Computed values

a-BN with sp² hybridization, reaction B-N + H2S → B-SH + H-N of one molecule with one B-N bond, single typical site: bond length 1.51 Å, B under attack with 3 N neighbors, departing N with 3 B neighbors and angles to the bond of 102° and 125°
functional: r²SCAN+rVV10
remark: this method missed its lab check on reaction energies; the glass is a bond-switching model; other bonds change too
reaction free energy (25 °C, 1 bar of each gas): 1.65 eV
reaction free energy (400 °C, 1 bar of each gas): 2.34 eV
reaction free energy (900 °C, 1 bar of each gas): 3.22 eV

glassy La2Hf2O7, reaction Hf-O + H2 → Hf-H + H-O of one molecule with one Hf-O bond, at one 1.98 Å bond chosen for a low-energy saddle point, where the Hf under attack has 6 O neighbours and the leaving O has 1 Hf and 2 La, its other bonds lying at 106° and 128° to this one
functional: r²SCAN+rVV10
remark: this method missed its lab check on reaction energies; a learned potential made the glass; other bonds change too; the search is unsure in glasses with a metal; the attacked bond doesn't fully break; the energy may include a settling of the glass
reaction free energy (25 °C, 1 bar of each gas): 1.06 eV
reaction free energy (400 °C, 1 bar of each gas): 1.55 eV
reaction free energy (900 °C, 1 bar of each gas): 2.21 eV

glassy Al2SiO5, reaction Si-O + HCl → Si-Cl + H-O of one molecule with one Si-O bond, attack on the Si of one SiO4 unit, at a 1.61 Å bond selected for a low-lying product, leaving O shared by 1 Si and 1 Al at an angle of 113°
functional: r²SCAN+rVV10
remark: this method missed its lab check on reaction energies; a learned potential made the glass; other bonds change too; the search is unsure in glasses with a metal; the molecule splits at another bond first
reaction free energy (25 °C, 1 bar of each gas): 0.58 eV
reaction free energy (400 °C, 1 bar of each gas): 1.15 eV
reaction free energy (900 °C, 1 bar of each gas): 1.86 eV

glassy MgSiO3, reaction Mg-O + H2 → Mg-H + H-O of one molecule with one Mg-O bond, one representative bond of length 1.99 Å between the attacked Mg (bound to 5 O) and the departing O (bound to 1 Si and 2 Mg, at 121° and 145° to the bond)
functional: r²SCAN+rVV10
remark: this method missed its lab check on reaction energies; a learned potential made the glass; other bonds change too; the search is unsure in glasses with a metal; the attacked bond doesn't fully break
reaction free energy (25 °C, 1 bar of each gas): 2.35 eV
reaction free energy (400 °C, 1 bar of each gas): 2.84 eV
reaction free energy (900 °C, 1 bar of each gas): 3.50 eV

amorphous ZnSnO3, reaction Zn-O + HF → Zn-F + H-O of one molecule with one Zn-O bond, at one 2.09 Å bond picked as typical, with the attacked Zn bonded to 5 O, and the leaving O to 2 Sn and 1 Zn at angles of 97° and 122° to the bond
functional: r²SCAN+rVV10
remark: this method missed its lab check on reaction energies; a learned potential made the glass; other bonds change too; the search is unsure in glasses with a metal; the molecule falls apart with no barrier; the attacked bond doesn't fully break; includes a lasting rearrangement of the glass
reaction free energy (25 °C, 1 bar of each gas): 0.79 eV
reaction free energy (400 °C, 1 bar of each gas): 1.38 eV
reaction free energy (900 °C, 1 bar of each gas): 2.15 eV

amorphous SiO2 of low density, reaction Si-O + HCl → Si-Cl + H-O of one molecule with one Si-O bond, at one 1.62 Å bond picked as typical, with the attacked Si bonded to 4 O, and the leaving O to 2 Si at an angle of 129° to the bond
functional: r²SCAN+rVV10
remark: this method missed its lab check on reaction energies; the glass is a bond-switching model
reaction free energy (25 °C, 1 bar of each gas): 1.53 eV
reaction free energy (400 °C, 1 bar of each gas): 2.08 eV
reaction free energy (900 °C, 1 bar of each gas): 2.78 eV

amorphous SiOₓ with x = 1.75 (modelled as Si40O70), reaction Si-Si + HCl → Si-Cl + H-Si of one molecule with one Si-Si bond, at one 2.38 Å bond picked as typical, with the attacked Si bonded to 3 O and 1 Si, and the leaving Si to 3 O and 1 Si at angles of 107°, 108° and 118° to the bond
functional: r²SCAN+rVV10
remark: this method missed its lab check on reaction energies; the glass is a bond-switching model
reaction free energy (25 °C, 1 bar of each gas): 0.70 eV
reaction free energy (400 °C, 1 bar of each gas): 1.32 eV
reaction free energy (900 °C, 1 bar of each gas): 2.13 eV

glassy Si4O5N2, reaction Si-N + HBr → Si-Br + H-N of one molecule with one Si-N bond, single representative site, d(Si–N) = 1.73 Å, attacked Si coordination: 2 O + 2 N, leaving N coordination: 3 Si, ∠Si–N–Si = 123° and 125° to the breaking bond
functional: r²SCAN+rVV10
remark: this method missed its lab check on reaction energies; a learned potential made the glass; the attacked bond doesn't fully break
reaction free energy (25 °C, 1 bar of each gas): 1.18 eV
reaction free energy (400 °C, 1 bar of each gas): 1.80 eV
reaction free energy (900 °C, 1 bar of each gas): 2.59 eV

glassy Ga2O3, reaction Ga-O + NH3 → Ga-NH2 + H-O of one molecule with one Ga-O bond, single typical site: bond length 1.84 Å, Ga under attack with 4 O neighbors, departing O with 3 Ga neighbors and angles to the bond of 114° and 114°
functional: r²SCAN+rVV10
remark: this method missed its lab check on reaction energies; a learned potential made the glass; other bonds change too; the search is unsure in glasses with a metal; the attacked bond doesn't fully break; includes a lasting rearrangement of the glass
reaction free energy (25 °C, 1 bar of each gas): 1.63 eV
reaction free energy (400 °C, 1 bar of each gas): 2.29 eV
reaction free energy (900 °C, 1 bar of each gas): 3.12 eV

glassy La2O3, reaction La-O + H2O → La-OH + H-O of one molecule with one La-O bond, single site chosen for a low-energy product: bond length 2.39 Å, La under attack bound to 6 O, departing O bound to 3 La with angles of 105° and 106° to that bond
functional: r²SCAN+rVV10
remark: this method missed its lab check on reaction energies; a learned potential made the glass; other bonds change too; the search is unsure in glasses with a metal; the molecule falls apart with no barrier; the attacked bond doesn't fully break
reaction free energy (25 °C, 1 bar of each gas): -1.61 eV
reaction free energy (400 °C, 1 bar of each gas): -0.99 eV
reaction free energy (900 °C, 1 bar of each gas): -0.22 eV

amorphous SiBCN with 8 at.% H (Si28B24N54C8H10 model), reaction B-N + HBr → B-Br + H-N of one molecule with one B-N bond, reaction at one typical bond 1.43 Å long, with 2 N and 1 C around the attacked boron and 2 B and 1 Si around the outgoing nitrogen, whose remaining bonds lie 107° and 120° from the reacting bond
functional: r²SCAN+rVV10
remark: this method missed its lab check on reaction energies; the glass is a bond-switching model; other bonds change too; this glass's gap and easiest reactions may be those of defects; the attacked bond doesn't fully break
reaction free energy (25 °C, 1 bar of each gas): 1.68 eV
reaction free energy (400 °C, 1 bar of each gas): 2.30 eV
reaction free energy (900 °C, 1 bar of each gas): 3.11 eV

Si-rich hydrogenated amorphous silicon nitride (a-SiN:H, 13 at.% H, Si52N56H16 supercell), reaction Si-N + HBr → Si-Br + H-N of one molecule with one Si-N bond, single representative site, d(Si–N) = 1.75 Å, attacked Si coordination: 1 H + 3 N, leaving N coordination: 3 Si, ∠Si–N–Si = 108° and 133° to the breaking bond
functional: r²SCAN+rVV10
remark: this method missed its lab check on reaction energies; the glass is a bond-switching model
reaction free energy (25 °C, 1 bar of each gas): 1.05 eV
reaction free energy (400 °C, 1 bar of each gas): 1.64 eV
reaction free energy (900 °C, 1 bar of each gas): 2.41 eV

amorphous SrTiO3, reaction Ti-O + NH3 → Ti-NH2 + H-O of one molecule with one Ti-O bond, at one 1.98 Å bond picked for a low transition state and for a low product, with the attacked Ti bonded to 5 O, and the leaving O to 3 Ti and 1 Sr at angles of 96°, 107° and 156° to the bond
functional: r²SCAN+rVV10
remark: this method missed its lab check on reaction energies; a learned potential made the glass; other bonds change too; the search is unsure in glasses with a metal; the attacked bond doesn't fully break
reaction free energy (25 °C, 1 bar of each gas): 0.48 eV
reaction free energy (400 °C, 1 bar of each gas): 1.12 eV
reaction free energy (900 °C, 1 bar of each gas): 1.92 eV

phosphosilicate glass (P/Si molar ratio 0.125, simulated as Si32P4O74), reaction P-O + CH3OH → P-OCH3 + H-O of one molecule with one P-O bond, one typical bond, r = 1.58 Å, θ(P–O–P) = 132°, nearest neighbors of attacked P: 4 O, of leaving O: 2 P
functional: r²SCAN+rVV10
remark: this method missed its lab check on reaction energies; the glass is a bond-switching model
reaction free energy (25 °C, 1 bar of each gas): 0.51 eV
reaction free energy (400 °C, 1 bar of each gas): 1.24 eV
reaction free energy (900 °C, 1 bar of each gas): 2.17 eV

glassy Hf2Si2O5N2, reaction Si-N + H2 → Si-H + H-N of one molecule with one Si-N bond, single representative site, d(Si–N) = 1.69 Å, attacked Si coordination: 2 O + 2 N, leaving N coordination: 3 Si, ∠Si–N–Si = 120° and 151° to the breaking bond
functional: r²SCAN+rVV10
remark: this method missed its lab check on reaction energies; a learned potential made the glass; other bonds change too; the search is unsure in glasses with a metal; the attacked bond doesn't fully break
reaction free energy (25 °C, 1 bar of each gas): 2.09 eV
reaction free energy (400 °C, 1 bar of each gas): 2.61 eV
reaction free energy (900 °C, 1 bar of each gas): 3.32 eV